Q: What does r2SCAN give for Mg₂AgAl [Cmcm]?
A: The average volume per atom is 18.9 Å³ per atom.

Q: What does r2SCAN give for PuPdAl [Imma]?
A: The density ρ is 10.96 g/cm3, the decomposition energy (negative if stable) is 10 meV/atom, the E_coh is 4.34 eV/atom and the density of states at the Fermi level is 1.16 per eV per atom.

Q: What does a hydrogen-like model (on r2SCAN's band mass) give for interstitial Se in Cd5ZnO6 [C2/m] (remark: a hydrogen-like estimate)?
A: The donor ionisation energy (EC − ED) is 0.00 eV and the depth of the defect's deepest level from the nearer band edge is 0.06 eV.

Task: estimate the r2SCAN result for K₂Cd₃GeP₄ [P3̄m1].
Answer: shear modulus G 25 GPa and E-modulus 62 GPa

Task: estimate the r2SCAN result for Ca5Mg [P-62m].
Answer: bulk modulus B 19 GPa

Q: What does r2SCAN give for famatinite Cu₃SbS₄?
A: The net magnetization is 0.00 Bohr magnetons per atom.

Task: estimate the r2SCAN result for cubic BiMn₇O₁₂.
Answer: bulk modulus B 204 GPa

Task: estimate the r2SCAN result for Ti2TaC3 [P-3m1].
Answer: net magnetization 0.00 Bohr magnetons per atom

Q: What does r2SCAN+rVV10 give for MgAg₃Sn [R3̄m]?
A: The formation energy from the elements is -0.05 eV/atom.

Q: What does vdW-DF3-opt2 give for GeTe₂ [P3̄m1]?
A: The density ρ is 6.56 g/cm3, the decomposition energy (negative if stable) is 79 meV/atom and the density of states at the Fermi level is 0.59 per eV per atom.

Q: What does r2SCAN give for SrCu₃Al₅ [Cmcm]?
A: The Fermi velocity (RMS average) is 6.53 10⁵ m/s, the a-axis plasma energy ħω_p is 5.34 eV, the ħω_p,b is 3.97 eV and the c-axis plasma frequency is 3.60 eV.

Task: estimate the r2SCAN+rVV10 result for ordered CdTe₀.₂Se₀.₈(100) [Imm2].
Answer: surface energy per unit area 0.44 J/m2

Task: estimate the learned potential, on a structure that it relaxed and DFT didn't result for Fe₃Ir₅(221) [Cmmm] (slab: large).
Answer: H adsorption energy from a machine-learned potential (geometry optimized with that potential, not DFT) -0.60 eV, CO adsorption energy from a machine learning potential (structure relaxed with that potential, not DFT) -2.026 eV and adsorption energy difference (H minus CO) from a machine-learning interatomic potential at its own optimized geometry without DFT reoptimization 1.43 eV

Task: estimate the HSE06+D3 result for Bi(N₃)₃ [P1̄].
Answer: average volume per atom 14.0 Å³ per atom

Q: What does PBEsol give for Zr₇Pd₁₆InGa₈ [Fm3̄m]?
A: The net magnetization is 0.00 Bohr magnetons per atom.

Task: estimate the r2SCAN result for PrNi₂Bi₂ [P4/nmm].
Answer: average volume per atom 21.8 Å³ per atom